As$_{6}$Mg$_{4}$Rh$_{7}$ (Im$\bar{3}$m) / r2SCAN meta-GGA / real part of the dielectric function at 633 nm -0.84
Pd$_{2}$PtSn$_{8}$ (P$\bar{1}$) / r2SCAN meta-GGA / principal EFG component V$_{zz}$ at the Pt site 6.28 ×10²¹ V/m² / quadrupole asymmetry parameter for platinum 0.54